MoSn15Ge8Si7Sb (P1) by r²SCAN => formation energy 0.19 eV per atom
HoErFeB6 (holmium erbium iron boride) (Pbam) by r²SCAN+rVV10 => formation energy -0.69 eV per atom